Q: What does ωB97X-D3(BJ) give for the product complex of the gas-phase reaction CoCp(CO)2 + C6H5OH → Co(OC6H5)(CO)2 + CpH (singlet; second reactant: a molecular model of a phenolic hydroxyl; surface modeled: an oxidised carbon mask, or a resist)?
A: The H–C distance (bond formed in the reaction) is 1.10 Å and the hydrogen-carbon bond order from Mayer analysis for the bond that the reaction forms is 0.93.

Task: estimate the ωB97X-D3(BJ) result for the transition state of the gas-phase protolysis Rh(MeCp)(chd) + HCl → Rh(chd)Cl + MeCpH (singlet path; MeCpH: 1-methylcyclopentadiene, chd: 1,3-cyclohexadiene).
Answer: H-C distance (forming bond) 1.21 Å and Mayer bond order (MBO) of the H–C bond being formed 0.65

Q: What does ωB97X-D3(BJ) give for the gas-phase reaction Ru(EtCp)2 + Si(NH2)4 → Ru(NHSi(NH2)3)(EtCp) + EtCpH (second reactant: a molecular model of an amino group; surface modeled: silicon nitride; EtCpH: 1-ethylcyclopentadiene)?
A: The length of the newly formed H–C bond in the second product is 1.11 Å and the Mayer bond order of the second product's new hydrogen–carbon bond is 0.92.

Task: estimate the ωB97X-D3(BJ) result for the product complex of the gas-phase reaction Ru(EtCp)(dmpd) + Si(NH2)4 → Ru(NHSi(NH2)3)(EtCp) + Hdmpd (singlet; second reactant: a molecular model of an amino group; surface modeled: silicon nitride; Hdmpd: 2,4-dimethyl-1,3-pentadiene, dmpd: 2,4-dimethylpentadienyl).
Answer: H–C distance (bond formed in the reaction) 1.10 Å and hydrogen-carbon bond order from Mayer analysis for the bond that the reaction forms 0.96

Q: What does ωB97X-D3(BJ) give for the transition state for conversion of Al(CH₃)₃ and CH₃OH into Al(CH₃O)(CH₃)₂ and CH₄ by homogeneous vapor-phase protonolysis (along the singlet reaction coordinate)?
A: The H-C distance (forming bond) is 1.49 Å and the Mayer bond order (MBO) of the H–C bond being formed is 0.37.

Task: estimate the ωB97X-D3(BJ) result for the transition state of the gas-phase reaction Hf(CH3O)(MeCp)2(CH3) + B(OH)(OSiH3)2 → Hf(OB(OSiH3)2)(CH3O)(MeCp)(CH3) + MeCpH (singlet path; second reactant: a molecular model of boron's hydroxyl; surface modeled: silica; MeCpH: 1-methylcyclopentadiene).
Answer: H-C distance (forming bond) 1.36 Å and Mayer bond order (MBO) of the H–C bond being formed 0.53

Task: estimate the ωB97X-D3(BJ) result for the transition state of the gas-phase protolysis Pt(CH2CHCH2)2 + CH3OH → Pt(CH2CHCH2)(CH3O) + CH3CHCH2 (singlet path).
Answer: H-C distance (forming bond) 1.34 Å and Mayer bond order (MBO) of the H–C bond being formed 0.57

Q: What does ωB97X-D3(BJ) give for the transition state for conversion of Ga(CH₃)₃ and HCl into Ga(CH₃)₂Cl and CH₄ by homogeneous vapor-phase protonolysis (along the singlet reaction coordinate)?
A: The H-C distance (forming bond) is 1.57 Å and the Mayer bond order (MBO) of the H–C bond being formed is 0.26.

Q: What does ωB97X-D3(BJ) give for the transition state for conversion of AlH(CH₃)₂ and HCl into AlH(CH₃)Cl and CH₄ by homogeneous vapor-phase protonolysis (along the singlet reaction coordinate)?
A: The H-C distance (forming bond) is 1.67 Å and the Mayer bond order (MBO) of the H–C bond being formed is 0.19.

Q: What does ωB97X-D3(BJ) give for an intermediate of the gas-phase silylation Pt(MeCp)(CH3)3 + SiH2Cl2 → Pt(SiHCl2)(MeCp)(CH3)2 + CH4 (singlet, whose only reacting bonds are the old Pt-C and the new Pt-Si)?
A: The H–C distance (bond formed in the reaction) is 2.11 Å and the hydrogen-carbon bond order from Mayer analysis for the bond that the reaction forms is 0.07.

Task: estimate the ωB97X-D3(BJ) result for the transition state for conversion of Rh(CH₂CHCH₂)₃ and HCl into Rh(CH₂CHCH₂)₂Cl and CH₃CHCH₂ by homogeneous vapor-phase protonolysis (along the singlet reaction coordinate).
Answer: H-C distance (forming bond) 1.39 Å and Mayer bond order (MBO) of the H–C bond being formed 0.40

Task: estimate the ωB97X-D3(BJ) result for the transition state of the gas-phase protolysis Mo(CH2CHCH2)Cp(CO)2 + HCl → Mo(CH2CHCH2)Cl(CO)2 + CpH (along the singlet reaction coordinate).
Answer: H-C distance (forming bond) 1.23 Å and Mayer bond order (MBO) of the H–C bond being formed 0.62

Q: What does ωB97X-D3(BJ) give for the transition state of the gas-phase protolysis CoCp2 + HCOOH → Co(HCOO)Cp + CpH (quartet path)?
A: The H-C distance (forming bond) is 1.33 Å and the Mayer bond order (MBO) of the H–C bond being formed is 0.50.

Q: What does ωB97X-D3(BJ) give for the reactant complex of the gas-phase protolysis ScCp3 + HCOOH → Sc(HCOO)Cp2 + CpH (singlet spin state)?
A: The H–C distance (bond formed in the reaction) is 1.86 Å and the hydrogen-carbon bond order from Mayer analysis for the bond that the reaction forms is 0.17.

Q: What does ωB97X-D3(BJ) give for the transition state of the gas-phase protolysis CoCp(CO)2 + HI → CoI(CO)2 + CpH (along the singlet reaction coordinate)?
A: The H-C distance (forming bond) is 1.29 Å and the Mayer bond order (MBO) of the H–C bond being formed is 0.53.

Task: estimate the ωB97X-D3(BJ) result for the reactant adduct in the vapor-phase protolysis step Pt(CH₂CHCH₂)₂ + HCOOH → Pt(CH₂CHCH₂)(HCOO) + CH₃CHCH₂ (singlet spin state).
Answer: H–C distance (bond formed in the reaction) 2.67 Å and hydrogen-carbon bond order from Mayer analysis for the bond that the reaction forms 0.00

Task: estimate the ωB97X-D3(BJ) result for an intermediate of the gas-phase protolysis Ru(dmpd)2 + HCl → Ru(dmpd)Cl + Hdmpd (singlet, whose only reacting bonds are the old Ru-C and the new H-C; Hdmpd: 2,4-dimethyl-1,3-pentadiene, dmpd: 2,4-dimethylpentadienyl).
Answer: H–C distance (bond formed in the reaction) 1.20 Å and hydrogen-carbon bond order from Mayer analysis for the bond that the reaction forms 0.66

Task: estimate the ωB97X-D3(BJ) result for the transition state of the gas-phase reaction CoCp2 + Si(OH)(NH2)3 → Co(OSi(NH2)3)Cp + CpH (doublet path; second reactant: a molecular model of a silanol on nitride; surface modeled: silicon nitride) (remark: another of the model's groups binds in the highest saddle, which may lie too low).
Answer: H-C distance (forming bond) 1.32 Å and Mayer bond order (MBO) of the H–C bond being formed 0.55

Q: What does ωB97X-D3(BJ) give for the transition state of the gas-phase protolysis Ru(EtCp)(dmpd) + CH3OH → Ru(CH3O)(EtCp) + Hdmpd (singlet path; Hdmpd: 2,4-dimethyl-1,3-pentadiene, dmpd: 2,4-dimethylpentadienyl)?
A: The H-C distance (forming bond) is 1.35 Å and the Mayer bond order (MBO) of the H–C bond being formed is 0.57.

Task: estimate the ωB97X-D3(BJ) result for the product complex of the gas-phase protolysis Pt(MeCp)(CH3)3 + N2H4 → Pt(NH2NH)(CH3)3 + MeCpH (singlet; MeCpH: 1-methylcyclopentadiene).
Answer: H–C distance (bond formed in the reaction) 1.10 Å and hydrogen-carbon bond order from Mayer analysis for the bond that the reaction forms 0.90

Task: estimate the ωB97X-D3(BJ) result for the transition state for conversion of Zn(C₂H₅)₂ and N₂H₄ into Zn(NH₂NH)(C₂H₅) and C₂H₆ by homogeneous vapor-phase protonolysis (along the singlet reaction coordinate).
Answer: H-C distance (forming bond) 1.45 Å and Mayer bond order (MBO) of the H–C bond being formed 0.46

Q: What does ωB97X-D3(BJ) give for the transition state of the gas-phase reaction Hf(N(CH3)2)3Cp + SiH3OH → Hf(N(CH3)2)3(OSiH3) + CpH (singlet path; second reactant: a molecular model of a lone silanol, in its smallest model; surface modeled: silica)?
A: The H-C distance (forming bond) is 1.33 Å and the Mayer bond order (MBO) of the H–C bond being formed is 0.54.

Task: estimate the ωB97X-D3(BJ) result for the transition state of the gas-phase reaction Ru(EtCp)(dmpd) + Si(OH)(NH2)3 → Ru(OSi(NH2)3)(EtCp) + Hdmpd (singlet path; second reactant: a molecular model of a silanol on nitride; surface modeled: silicon nitride; Hdmpd: 2,4-dimethyl-1,3-pentadiene, dmpd: 2,4-dimethylpentadienyl).
Answer: H-C distance (forming bond) 1.37 Å and Mayer bond order (MBO) of the H–C bond being formed 0.57

Task: estimate the ωB97X-D3(BJ) result for the SiCl(CH₃)₃ + SiH₄ → CH₃SiCl(CH₃)SiH₃ + CH₄ silylation transition state in the gas phase (along the singlet reaction coordinate).
Answer: H-C distance (forming bond) 1.54 Å and Mayer bond order (MBO) of the H–C bond being formed 0.27